Computed values

When interstitial Mn in diamond cubic Si [Fd-3m] (charge +1, spin 2, about C3v symmetry, nucleus: Si with 4 Si at 2.34 to 2.35 Å, 4.81 Å from the atom with the most spin, mean of 3 alike) is calculated with DD-PBE0 on HSE06 geometries, the net spin on the atom (in its Voronoi cell) is 0.019 electrons.